Task: estimate the HSE06@PBE result for GeSi₂N₄ (#6) (under biaxial strain of -1.2% in the (100) plane).
Answer: calculated band gap 5.55 eV

Task: estimate the rev-vdW-DF2 result for GaP (#194) (at 3 GPa).
Answer: lattice constant a 3.881 Å, density 3.858 g/cm³, mean distance to the nearest neighbour 2.241 Å and mean distance from the Ga site to its 3 nearest neighbours 2.241 Å
In the lab, GaP (cubic -43m, F-43m) at ambient pressure shows a density of 4130 kg/m³.

Q: What does GFN1-xTB (tight binding) give for Ga₅AlP₅Sb (#156) (remark: without LO-TO splitting)?
A: The highest zone-center phonon frequency is 381 cm-1.

Task: estimate the GGA-PBE result for Sn3Zn3As4 (P-42m) (at 1 GPa).
Answer: change in volume -2.018 %

Q: What does GFN1-xTB (tight binding) give for zinc-blende Si₀.₅Sn₀.₅?
A: The bulk modulus is 64 GPa.

Task: estimate the PBE+D3(BJ) result for NbMo₃Se₈ (#25) (under biaxial strain of -1.5% in the (001) plane) (remark: doubtful).
Answer: density of states within about 0.4 eV of the Fermi level 0.276 states/eV per atom

Q: What does GGA-PBE give for InTaO₂S₂ (#65)?
A: The volume is 17.0 Å³/atom.

Task: estimate the GGA-PBEsol result for ScCu₂GaO₄ (#164) (ε_[0001] = +0.8%, uniaxial).
Answer: energy relative to the unstrained cell 0.815 meV/atom and uniaxial stress, positive in tension 2.875 GPa